1. OH-terminated α-Al2O3(0001) with 15.3 bridging OH nm⁻², band of the O-H stretch of hydrogen-bonded OH bonded to two Al (mixed with the O-H stretch of weakly hydrogen-bonded OH bonded to two Al; one mode per cell) at the reacting site after the step O-H* + SiH2Cl2 → O-SiH2Cl* + HCl, 1.4 nm² cell: PBEsol (remark: not checked against measurements; the product may have lower forms; rough, from few k-points) in-plane infrared intensity Ix + Iy per cell 160 km/mol
2. α-cristobalite SiO2(101) surface with 4.9 single silanol groups per nm², band of the bend of CH bonded to two C and Hf (the 5th highest in wavenumber of 6 such; 4 modes per cell) at the reacting site before the step O-Hf(C5H5)2Cl* + H2O → O-Hf(C5H5)2(OH)* + HCl (earlier: HfCp2Cl2 binds at O-H and loses Cl as HCl), 1.6 nm² cell: PBEsol (remark: not checked against measurements) surface-normal component of the infrared intensity per cell 36 km/mol
3. amorphous InGaZnO4 with 6.9 OH per nm², band of the Si-H stretch of SiH2 bonded to two O (the higher in wavenumber of 2 such; one mode per cell) at the reacting site after the step O-H* + O-SiH2(NHtBu)* → (O)2SiH2* + tBuNH2 (earlier: SiH2(NHtBu)2 binds at O-H and loses NHtBu as tBuNH2), 1.2 nm² cell: r2SCAN+rVV10 (remark: not checked against measurements; one small patch, and a learned potential made the glass; the product may have lower forms) surface-normal component of the infrared intensity per cell 110 km/mol
4. AlN(10-10), with one OH on each top Al and one H on each top N, band of the Al-O stretch of OH bonded to Al (mixed with the bend of OH bonded to Al; motion of the slab's own bonds; 4 modes per cell) at the reacting site before the step O-H* + HfCl4 → O-HfCl3* + HCl, 0.9 nm² cell: rev-vdW-DF2 (remark: not checked against measurements) surface-normal component of the infrared intensity per cell 210 km/mol
5. Si(100)-(2×1), with one OH and one H on each dimer, and every OH on the same side of the row, band of the Si-O stretch of OH bonded to Si (3 modes per cell) at the reacting site before the step O-H* + HfCl4 → O-HfCl3* + HCl, 1.2 nm² cell: r2SCAN+rVV10 (remark: not checked against measurements) surface-normal component of the infrared intensity per cell 200 km/mol
6. hydroxylated m-HfO2(001) surface at a bridging OH coverage of 7.6 nm⁻², band of the bend of OH bonded to two Hf (the lower in wavenumber of 2 such; 3 modes per cell) at the reacting site before the step O-H* + O-MoO2Cl* → (O)2MoO2* + HCl (earlier: MoO2Cl2 binds at O-H and loses Cl as HCl), 1.1 nm² cell: PBEsol (remark: not checked against measurements; rough, from few k-points) in-plane infrared intensity Ix + Iy per cell 800 km/mol
7. dimerized Ge(100)-(2×1) slab with one Ge–SH and one Ge–H bond per dimer (all Ge–SH on the same side of the row), band of the Ge-S stretch of SH bonded to Ge (2 modes per cell) at the reacting site before the step S-H* + HfCl4 → S-HfCl3* + HCl, 1.3 nm² cell: PBEsol (remark: not checked against measurements; rough, from few k-points) in-plane infrared intensity Ix + Iy per cell 35 km/mol
8. β-Si3N4(10-10) surface terminated with 4.5 NH2 and 4.5 NH per nm², band of the rock of NH2 bonded to Si (2 modes per cell) at the reacting site before the step N-H* + SiMe3(NMe2) → N-SiMe3* + HNMe2, 1.3 nm² cell: rev-vdW-DF2 (remark: not checked against measurements) surface-normal component of the infrared intensity per cell 0.2 km/mol
9. clean Rh(111) surface, band of the antisymmetric deformation of CH3 bonded to In (4 modes per cell) at the reacting site after the step InMe3 → InMe2* + Me*, 1.0 nm² cell: r2SCAN+rVV10 (remark: not checked against measurements; the product may have lower forms) surface-normal component of the infrared intensity per cell 0.1 km/mol
10. bare W(110), band of the antisymmetric deformation of CH3 bonded to Si and W (mixed with the umbrella of CH3 bonded to Si and W; the lower in wavenumber of 2 such; 2 modes per cell) at the reacting site after the step SiMe3(NMe2) → SiMe3* + NMe2*, 1.1 nm² cell: PBEsol (remark: not checked against measurements; the product may have lower forms) surface-normal component of the infrared intensity per cell 0.1 km/mol
11. clean Ru(0001) surface, band of the twist of CH2 bonded to C and three Ru (mixed with the rock of CH3 bonded to C; 2 modes per cell) at the reacting site after the step ZnEt* → Zn* + Et* (earlier: ZnEt2 dissociates at its bond to Et), 1.0 nm² cell: PBEsol (remark: not checked against measurements; the product may have lower forms) surface-normal component of the infrared intensity per cell 0.0 km/mol
12. clean Mo(110) surface, band of the symmetric C-H stretch of CH3 bonded to three Mo (one mode per cell) at the reacting site after the step GaMe3 → GaMe2* + Me*, 1.1 nm² cell: PBEsol (remark: not checked against measurements; the product may have lower forms) surface-normal component of the infrared intensity per cell 0.6 km/mol
13. clean 2×1-reconstructed Si0.5Ge0.5(001) surface, band of the scissor of SiH2 bonded to C and Si (one mode per cell) at the reacting site after the step SiH3CH3(g) → SiH2CH3* + H* (at the two atoms of one dimer (bare Si and bare Si)), 2.5 nm² cell: rev-vdW-DF2 (remark: not checked against measurements; the product may have lower forms) surface-normal component of the infrared intensity per cell 2.0 km/mol